First-principles data

r2SCAN meta-GGA gives a Zn atom (bonded to 4 O; 3.90 Å from the defect) at interstitial H (charge -1; as H on metal; nearest metals Zn at 1.6 Å, Ga at 2.6 Å, Zn at 2.7 Å, Zn at 3.0 Å and Ga at 3.0 Å) in a-Ga-Zn-O (cation ratio Ga:Zn = 1:5) (remark: such values missed their lab check; a learned potential made the glass; usually not the lowest form at this charge; includes a lasting rearrangement of the glass) a ⁶⁷Zn NQCC (C_Q) of 13.9 MHz and an asymmetry parameter of the nuclear quadrupole interaction of 0.68. ωB97M-V/SMD//B3LYP-D4 predicts that the oxidation by aqueous peracetic acid plus HF of the Si-Si back bond of Si(OH)F-Si on an edge of an H-capped Si10 cluster ((100) model) (alternative pathway (not the lowest found), stepwise oxidation, +3 explicit H2O, 1 M etchant preassociated) (remark: this method missed its lab check) has a Gibbs energy of activation at 25 °C taken as the largest increase from the reactants or any preceding minimum of 67.1 kJ mol⁻¹. CCSD(T)//ωB97X-D3(BJ) gives the gas-phase dissociative electron attachment e⁻ + PMe2(tBu) → PMe(tBu) + CH3⁻ (remark: not checked against measurements) a thermodynamic threshold (T = 0 K) of 3.06 eV. G₀W₀@r2SCAN + r2SCAN+rVV10 relaxation energies gives Au on Bi's site in rhombohedral Bi2Se3 (space group R-3m) (remark: spin-orbit coupling matters here, and is left out; less sure for a partly filled d or f shell; not converged with the cell's size; not checked against measurements) a (0/2-) transition level above the valence band of 0.20 eV. rev-vdW-DF2 predicts that the band of the O-H stretch of hydrogen-bonded OH bonded to two Hf (one mode per cell) at the reacting site after the step O-H* + O-MoO2Cl* → (O)2MoO2* + HCl (earlier: MoO2Cl2 binds at O-H and loses Cl as HCl) on hydroxylated monoclinic HfO2(001), with 7.6 bridging OH per nm² (1.1 nm² cell) (remark: the product may have lower forms) has an average length of the stretching bonds of 1.020 angstrom. r2SCAN+rVV10 gives the reaction Ti* + 4 F* + H2(g) → Ti vacancy + TiHF3(g) + HF(g) at a top Ti atom (originally bonded to 4 O and 2 F) on fluorinated anatase TiO₂(101), with 10.3 F per nm² (A = 1.16 nm² per surface cell) (remark: this method missed its lab check on which materials etch) an overall reaction energy per removed atom of 5.66 eV. HSE06-D3(BJ)//r2SCAN+rVV10 with a ωB97M-V cluster correction gives the reaction Si-H* + FeCp2 → Si-Fe(C5H5)* + CpH (ligand exchange on a hydrogen-ended surface) on H-saturated Si(100)-(2×1) dimer surface, one H per dimer atom (lateral cell area of 1.18 nm²) (remark: not checked against measurements; a spin crossing wasn't calculated) an Ea (relative to the adsorbed state) of 2.36 eV, an ETS − E(separated reactants) of 1.77 eV and a barrier of the reverse reaction, largest rise from a local minimum to a saddle point of 0.21 eV. HSE06 hybrid DFT gives Hf_Si close to the HfO₂–Si(001) interface (8.1 Å into the Si from interface 2, the lower (001) face of Si against HfO2, at a site bonded to 4 Si) (remark: one site in one model) a net spin magnetic moment in charge state 0 of 0.00 μ_B, a shortest bond length of the Hf atom, to Si, charge state 0 of 2.529 angstrom and a net atomic charge on the Hf atom from IAO population analysis, charge state 0 of 0.64 e.